La6Pd2C (space group P21/c) by r²SCAN → net moment 0.00 μB per atom
LiBS3 (space group Pnma) by r²SCAN → energy above hull 33 meV/atom, cohesive energy 4.04 eV/atom, density 2.35 g/cm³
C6H8N2O6 (space group C2/c) by r²SCAN+rVV10 → distance to the next valence band 0.00 eV
La2NiAuZn (space group P21/m) by r²SCAN → mean Bader charge (La) 1.32 e, mean Bader charge (Ni) -0.98 e, mean Bader charge (Au) -1.50 e, mean Bader charge (Zn) -0.16 e
CsAgNiF5 (space group Imma) by r²SCAN+U → electron mass (along c) 0.69 m_e, electron mass (along b) 1.0 m_e, electron mass (along a) 3.1 m_e
Li2Ca3N6 (space group Pmma) by r²SCAN → net moment 0.02 μB per atom
Fr2RbNiF6 (space group I4/mmm) by HSE → calculated least direct gap 3.12 eV, calculated band gap with spin-orbit coupling 3.06 eV
CaSnP (space group P4/nmm) by r²SCAN+rVV10 (remark: metallic, and in good metals electrons carry most of the heat) → bulk over shear modulus 1.68, longitudinal sound speed 4.81 km/s, transverse sound speed 2.77 km/s, mean sound speed 3.08 km/s, Debye temperature 312 K, minimum lattice thermal conductivity 0.67 W/(m K)
Nb4NiRu5 (space group C2/m) by r²SCAN → states at the Fermi level per eV per atom of its element (Nb 4d) 0.41, states at the Fermi level per eV per atom of its element (Ni 3d) 0.49, states at the Fermi level per eV per atom of its element (Ru 4d) 0.50
Y3PdIn3Si2 (space group P-62m) by r²SCAN → nearest neighbours (In–Si) 2.77 Å, nearest neighbours (Pd–In) 2.80 Å, nearest neighbours (Y–Pd) 2.98 Å
LiTaCl6 (space group P-31m) by r²SCAN+rVV10 → mean Bader charge (Li) 0.91 e, mean Bader charge (Ta) 2.61 e, mean Bader charge (Cl) -0.59 e
K4LiPa3Te8 (space group R-3m) by r²SCAN+rVV10 → states at Fermi level with spin-orbit coupling 0.57 per eV per atom
La4CoGe2 (space group P21/m) by r²SCAN → electrons per atom (filled shells, La 5d) 2.2, band centre from the Fermi level (filled shells, La 5d) -1.70 eV, electrons per atom (filled shells, La 4f) 0.2, band centre from the Fermi level (filled shells, La 4f) -1.39 eV, electrons per atom (filled shells, Co 3d) 7.9, band centre from the Fermi level (filled shells, Co 3d) -1.97 eV
AgCd2GaSe4 (space group Cm) by r²SCAN + SOC → r2SCAN gap with the coupling 0.13 eV [experiment: AgCd2GaSe4 (phase not stated): band gap 1.7 eV (293 K, approximate value)]
BaBe2MnCl8 (space group R-3) by r²SCAN+U → electrons per atom (filled shells, Ba 5p) 6.0, band centre from the valence band top (filled shells, Ba 5p) -11.69 eV, electrons per atom (filled shells, Mn 3d) 5.2, band centre from the valence band top (filled shells, Mn 3d) -2.61 eV, electrons per atom (filled shells, Cl 3p) 5.5, band centre from the valence band top (filled shells, Cl 3p) -2.00 eV
LaIrIn (space group Pnma) by r²SCAN → states at the Fermi level per eV per atom of its element (La 5d) 0.62, states at the Fermi level per eV per atom of its element (La 4f) 0.076, states at the Fermi level per eV per atom of its element (Ir 5d) 0.36, states at the Fermi level per eV per atom of its element (In 5s) 0.050, states at the Fermi level per eV per atom of its element (In 5p) 0.50